Calculated properties

We ran HSEsol on a (100) slab of ordered RuGe<sub>0.5</sub>Si<sub>0.5</sub> (~10 Å thick, outermost Ge replaced by Sn) (remark: doubtful: this k-mesh is coarse for a metal) and found that its work function is 4.47 eV. When tetragonal ordered Zr<sub>0.5</sub>Ti<sub>0.5</sub>N(110) [P4/mmm] (slab thickness = 6.6 Å) is calculated with DFT-PBEsol, the work function is 2.51 eV. When L10 NiPt(110) [P4/mmm] (slab thickness = 9.6 Å) is calculated with DFT-PBE, the work function is 5.26 eV. When cubic Ni<sub>2</sub>AuSn(110) [Fm-3m] (slab thickness = 8.8 Å) is calculated with DFT (LDA), the work function is 5.07 eV.